## α-cristobalite SiO₂(101) slab with 4.9 single Si–OH groups per square nanometer of surface, reaction O-Si(SiCl3)Cl2* + Me2NNH2 → O-Si(SiCl3)Cl(NHNMe2)* + HCl (co-reactant's ligand exchange; following O-H* + Si2Cl6 → O-Si(SiCl3)Cl2* + HCl; the grafted Si is bonded to one O of the surface; SiCl3 = trichlorosilyl), 1.63 nm² cell
HSE06-D3(BJ)//r2SCAN+rVV10 with a ωB97M-V cluster correction results
remark: not checked against measurements
binding energy of the reactant to the surface (negative if bound): -0.89 eV
reaction energy from separated reactants to separated products: -0.04 eV
net energy change for adsorption plus surface reaction, starting from separated reactants and excluding product desorption: -0.37 eV
desorption energy of the gaseous byproduct: 0.33 eV

## 6-cation-layer free-standing (0001) slab of hexagonal wurtzite GaN (P63mc), 2×2 cell, with 4 × (Cl⁻ added on the positive face and H⁺ added on the negative face) per 35 Å² cell
PBEsol on r2SCAN+rVV10 geometries results
remark: not checked against measurements; the relaxation didn't fully converge; unsure, as the film's gap is nearly or fully closed in r2SCAN+rVV10; includes the effect of the field from its faces' net charge
surface excess energy per unit area relative to the parent crystal and gaseous HCl at 0 K, averaged over both sides: 0.108 J/m²
energy with respect to bulk wurtzite (P63mc) and gas-phase HCl at 0 K: 19.8 meV per cation
reaction energy ΔE per +/− charge pair deposited on the surfaces of the adsorbate-free slab, with HCl as reactant (negative if downhill): -3.263 eV

## AlN in P63mc, cleavage on the (11-22) plane, wurtzite structure, a corrugated cut whose sides interlock by 0.31 Å, with Al outermost on one side and N on the other
HSE06 on r2SCAN geometries results
remark: not checked against measurements; may depend on the slab's thickness
work of cleavage into two relaxed (1×1) surfaces: 7.57 J/m²

## the gas-phase dissociative electron attachment e⁻ + Fe(dmbd)(CO)3 → Fe(CO)3⁻ + dmbd, dmbd: 2,3-dimethylbutadiene
PBE0-D3(BJ)//ωB97X-D3(BJ) results
remark: not checked against measurements; the double hybrid and the other functionals disagree; a ground state's spin is unsure
thermodynamic threshold (T = 0 K): 0.81 eV